First-principles data

- O-transfer step from adsorbed CCO to the Ru(10-11) surface, CCO* → C2* + O*: optB88-vdW//rev-vdW-DF2 (remark: the same calculation in rev-vdW-DF2 missed its lab check) activation barrier from the adsorbed reactant 1.53 eV
- [Cu(H2O)4]⁺(aq) + CHO2⁻(aq) ⇌ [Cu(CHO2)(H2O)3](aq) + H2O, ligand, in any protonation state: formate: ωB97M-V/SMD//B3LYP-D4 with 12 explicit outer waters (remark: this method missed its lab check; the method's mean absolute error on like measurements is 1.8 log units) log10 of the binding constant at 25 °C 1.8, standard Gibbs energy of reaction at 25 °C -10.0 kJ/mol
- zincblende AlN with 33.3% Cr cation substitution, stress-free, one quasi-random Al32Cr16N48 cell: DFT-r2SCAN (remark: not checked against measurements; a structure has almost no gap, so the k-mesh may be too coarse; an electronic state is unsure) energy relative to the wurtzite phase 4.3 meV per formula unit
- bare Mo(110), ordered monolayer of the phosphonic acid C4H11O3P (R-PO(OH)2 → RPO3H* + ½ H2, R = butyl), 4.09 molecules per nm², 2 per cell: r²SCAN+rVV10 on rev-vdW-DF2 geometries (remark: not checked against measurements) reaction energy per molecule (from the uncoated surface and the gas, negative if favourable) -3.20 eV, work function of the uncoated surface 4.77 eV
- gas-phase dissociative electron attachment e⁻ + SiF2(OEt) → SiF2 + OEt⁻: r²SCAN-D4//ωB97X-D3(BJ) (remark: not checked against measurements) thermochemical threshold energy at 0 K 1.47 eV
- antipolar Pbca HfO2 co-doped with 12.5% Y on the cation sublattice and 6.25% F on the anion sublattice, stress-free, one quasi-random Hf28Y4O60F4 cell: DFT-r2SCAN (remark: not checked against measurements) shortest edge of the pseudocubic cell 5.061 Å, middle edge of the pseudocubic cell 5.120 Å, longest edge of the pseudocubic cell 5.259 Å
- gas-phase dissociative ionization e⁻ + nBuSH → CH2CH2SH + C2H5⁺ + 2 e⁻, parent molecule: 1-butanethiol: r²SCAN-D4//ωB97X-D3(BJ) (remark: not checked against measurements) thermochemical threshold energy at 0 K 11.55 eV
- wurtzite beryllium oxide, pair made of B replacing Be and Li replacing Be, charge 0, Cs symmetry, atom: the defect's B, with 4 O as neighbours: PBEsol at r²SCAN's lattice single-atom (Einstein) wavenumber (stiffest axis, with all other atoms held) 900 cm-1
- buckled-dimer Si0.5Ge0.5(100)p(2×2) surface without adsorbates, surface Si atom (bonded to 2 Si and Ge; 0.9 Å below the surface's top heavy atom): PBEsol ΔSCF on r²SCAN+rVV10 geometries (remark: one random arrangement of the alloy; less sure, as electrons probably drifted into a level that the hole pulls down) core-level Si 2p3/2 binding energy (from the vacuum level, calibrated to one measured line) 104.35 eV, core-level Si 2p3/2 binding-energy shift (relative to the substrate's own line) 0.05 eV
- aqueous cleavage of the Si-O bond of SiH-O at a corner of the cage Si4O6, whose other corners bear H (a cluster model of hydrogen silsesquioxane) by HF, 3 further explicit waters, etchant at 1 mol/L, associative path: ωB97M-V/SMD//B3LYP-D4 (remark: this method missed its lab check) Gibbs energy barrier at 25 °C (largest rise from the reactants or any minimum reached first) 38.7 kJ/mol, log10 of the Eyring rate per bond in s⁻¹ (25 °C, 1 mol/L of etchant) 6.0, log10 of the second-order Eyring rate constant per bond in L mol⁻¹ s⁻¹ (25 °C, dilute limit) 6.0
- the first transition state in the aqueous cleavage of the Si-O bond of SiH(OH)2-OSiH3 (a cluster model of hydrogen silsesquioxane) by acid hydrolysis with H3O⁺, 3 further explicit waters, etchant at 1 mol/L, associative path; at this point: Si-O forms and H transfer: ωB97M-V/SMD//B3LYP-D4 Si-O Wiberg bond order (bond to the leaving group) 0.46, intrinsic atomic orbital charge on the central Si 1.64 e, intrinsic atomic orbital charge on the leaving O -0.89 e, Si-O Wiberg bond order (forming bond) 0.36
- isolated neutral O–Bi diatomic system, lowest electronic state found, relative to the separate atoms: scalar-relativistic Hartree-Fock (remark: not checked against measurements; lacks spin-orbit coupling, which matters here) interaction energy (1.5 Å apart) 5.774 eV, interaction energy (1.6 Å apart) 2.785 eV, interaction energy (1.8 Å apart) 0.255 eV
- amorphous ternary oxide containing indium and zinc in a mole ratio of 2 to 1, In atom (neighbours O at 2.07, 2.13, 2.20 and 2.41 Å; nearest metal In at 3.06 Å; 1.82 Å from the defect) with the most spin in its sphere at an O vacancy (charge +1; the missing O was bonded to 3 In and 1 Zn; nearest metals In at 1.8 Å, In at 2.2 Å, Zn at 2.2 Å, In at 2.8 Å and In at 3.6 Å): DFT-r2SCAN (remark: not checked against measurements; a learned potential made the glass; it may ionize in a larger cell; this method's Ga and In couplings were 30 to 70% too small in two measured radicals; the isotropic part lacks core polarization; this form is never the stable one in HSE06) isotropic ¹¹⁵In hyperfine coupling 3622 MHz, principal ¹¹⁵In hyperfine value (smallest in size) 3559 MHz, principal ¹¹⁵In hyperfine value (middle in size) 3563 MHz, principal ¹¹⁵In hyperfine value (largest in size) 3744 MHz
- (110) surface of non-polar orthorhombic (Pbcn) ZrO2, bare, lowest termination found: r²SCAN+rVV10 (remark: not checked against measurements; the Pbcn crystal isn't quite a minimum) surface energy 1.66 J/m²
- dehydrated amorphous SiO2 with strained, exposed Si sites and 1.4 free OH/nm², C atom (in C6H10; bonded to 2 C, and to Si of the surface) of reacted 3-hexyne (inserted into a surface Si-O bond), coverage 0.69 per nm²: HSE06 ΔSCF on r²SCAN+rVV10 geometries (remark: its lab check passed, but had no case like this; one small patch, and a learned potential made the glass; the surface is metastable, as it has a lower form; other products may be lower) core-level C 1s binding energy (from the vacuum level of the adsorbate-free surface, calibrated to one measured line) 289.39 eV
- reaction Ir(MeCp)(chd)* + O* → Ir(cyclo[CH2CHCHCHCHCH])(MeCp)* + OH* on Ir(211), chd: 1,3-cyclohexadiene: rev-vdW-DF2 (remark: this method puts whole depositions too far uphill; a pose with a barely broken bond is lower) reaction energy (each species adsorbed separately) -0.95 eV
- reaction C2H6* → 2 CH3* on Ni-terminated δ-Ni2Si(100) (axes b < a < c): rev-vdW-DF2 C-C distance in the transition state (breaking bond) 1.99 Å, magnitude of the transition state's imaginary frequency (rigid slab) 483 cm-1, net Bader charge on the adsorbate in the transition state -0.11 e, zero-point correction to the forward barrier -0.13 eV
- the gas-phase dissociative electron attachment e⁻ + SnMe3(tBu) → SnMe3 + tBu⁻: r²SCAN-D4//ωB97X-D3(BJ) (remark: not checked against measurements) thermochemical threshold energy at 0 K 2.45 eV
- non-crystalline In–Ga–Zn oxide with [In]:[Ga]:[Zn] = 2:2:1, O atom (bonded to 2 In and 1 Ga; 3.85 Å from the defect) at interstitial H (charge +1; as a hydroxyl; nearest metals Ga at 2.3 Å, Ga at 2.5 Å, Zn at 2.6 Å, In at 2.7 Å and Zn at 3.2 Å): DFT-r2SCAN (remark: such values missed their lab check; a learned potential made the glass) quadrupole coupling C_Q of ¹⁷O 3.64 MHz, field-gradient asymmetry η 0.67
- reaction Ti(cyclo[CCHCHCHCH])Cl3* → TiCl3* + cyclo[CCHCHCHCH]* on Al-terminated γ-TiAl(110): harmonic transition-state theory on rev-vdW-DF2 (remark: this method missed its lab check on barriers) log10 of the forward rate constant in s⁻¹ (200 °C) 7.1, log10 of the forward rate constant in s⁻¹ (300 °C) 8.2, log10 of the forward rate constant in s⁻¹ (400 °C) 8.9, log10 of the backward rate constant in s⁻¹ (300 °C, per site at unit coverages) 10.8
- gaseous SiCpF, name: (cyclopentadienyl)fluorosilicon: binary-encounter-Bethe (BEB) theory on Hartree-Fock orbitals with an ωB97M-V threshold (remark: not checked against measurements) electron-impact ionization rate coefficient (Maxwellian electrons, kT = 2 eV) 5.9e-16 m³/s, electron-impact ionization rate coefficient (Maxwellian electrons, kT = 3 eV) 4e-15 m³/s, electron-impact ionization rate coefficient (Maxwellian electrons, kT = 5 eV) 2.2e-14 m³/s, electron-impact ionization rate coefficient (Maxwellian electrons, kT = 10 eV) 1e-13 m³/s
- hexagonal molybdenum disilicide, interstitial Na atom: DFT-HSE06 distance from the Na atom to its nearest neighbour, Si (charge +1) 2.23 Å, distance from the Na atom to its nearest neighbour, Si (charge 0) 2.26 Å
- 4H hexagonal GdScO3, stress-free: DFT-PBEsol (remark: not checked against measurements; the 4H hexagonal cell's phonons weren't tested) energy relative to the perovskite phase 510.8 meV per formula unit
- wurtzite Al0.75Sc0.25N doped with 8.33% Y on the cation sites, stress-free, one quasi-random Al32Sc12Y4N48 cell, lowest unconstrained path found for polarization reversal in 48 formula units: DFT (LDA) (remark: not checked against measurements) switching barrier 62.0 meV per formula unit
- low-density a-InGaZnO4 (ρ = 5.24 g/cm³), O atom (bonded to 1 In, 1 Ga and 1 Zn; 2.85 Å from the defect) at interstitial H (charge +1; as a hydroxyl; nearest metals Zn at 2.6 Å, In at 2.6 Å, In at 2.7 Å, Zn at 2.9 Å and Zn at 3.1 Å): HSE06 on r²SCAN geometries (remark: such values missed their lab check; a learned potential made the glass) quadrupole coupling C_Q of ¹⁷O 5.29 MHz
- elementary step SiH3CH3* → SiH2CH3* + H* on the Si-terminated (210) surface of TiSi (cell with b < c < a): rev-vdW-DF2 Si-H distance in the transition state (breaking bond) 2.15 Å, magnitude of the transition state's imaginary frequency (rigid slab) 639 cm-1, net Bader charge on the adsorbate in the transition state -0.70 e, zero-point correction to the forward barrier -0.09 eV
- the reaction CH3OH* → CH2OH* + H* on Rh(111) precovered with 9.9 CO per nm², 1.01 nm² cell: RPBE//rev-vdW-DF2 (remark: the barrier may be too high, as the path starts above the reactants' lowest state; any barrier to entering the layer is left out) energy of the transition state relative to the gas-phase reactant 1.36 eV
- formation of [Cu(C3H4N2)(OH)] and 3 H2O from [Cu(H2O)4]⁺ and C3H3N2⁻ in aqueous solution, ligand, in any protonation state: imidazole: ωB97M-V/SMD//B3LYP-D4 with no outer waters (remark: this method missed its lab check; the method's mean absolute error on like measurements is 8.1 log units) log10 of the binding constant at 25 °C 18.1, standard Gibbs energy of reaction at 25 °C -103.4 kJ/mol
- gaseous bis(1-dimethylamino-2-methyl-2-propoxo)tin (Sn(dmamp)2), N atom (bonded to 3 C and Sn; one of 2 alike), isolated molecule: r²SCAN on r²SCAN+rVV10 geometries Bader charge of N (ground state) -1.15 e, Bader charge of N (with the core hole, counting its charge) -1.15 e, range of the initial-state N 1s shifts over the like atoms (highest less lowest) 0.05 eV
- Ti-doped tetragonal ZrO2 (P42/nmc) with 6.25% of the cation sites substituted, stress-free, one quasi-random Zr30Ti2O64 cell: r²SCAN+rVV10 (remark: the cell is held, and may deform if free) effective polar phonon frequency 207 cm-1
- gaseous Ti(C14H16Ge) (C14H16Ge has SMILES [CH3][Ge]([CH3])([C]1=CC=CC=C[CH-]1)[c-]1cccc1), from the crystal with space group Pnma, 4 formula units per primitive cell: rev-vdW-DF2 dipole moment 1.32 D, mean Ti-C bond length 2.262 Å, mean Ti-Ge bond length 3.084 Å
- cubic cobalt disilicide (Fm-3m, cubic), [100](001) slip, between atomic planes 1.37 Å apart, under 3% tensile strain along the plane's normal, counting the work against that constant stress: LDA on r²SCAN geometries (remark: not checked against measurements) unstable stacking fault energy (relaxed only along the normal) 1816 mJ/m²